Calculated properties

Task: estimate the r2SCAN meta-GGA result for ordered In₀.₂Ga₀.₈P (R3m).
Answer: lattice parameter along the a axis 3.916 Å, cell parameter along the c axis 48.15 Å, ρ_calc 4.274 g/cm^3 and nearest-neighbor distance averaged over all atoms 2.373 Å

Q: What does r2SCAN meta-GGA give for AlTaO₄ (C2/m)?
A: The static k value is 11.

Q: What does r2SCAN meta-GGA give for Cd2Fe3Si (R-3m) (+1.6% biaxial strain in the (0001) plane)?
A: The cell volume per atom is 15 Å³ per atom.

Task: estimate the DFT-LDA result for ScGe₂SbSe₄S (Cm) (remark: doubtful: it includes the strain energy of another functional's geometry).
Answer: mixing enthalpy with respect to Cm ScGe₂SbSe₅ and Cm ScGe₂SbS₅ 2.930 meV/atom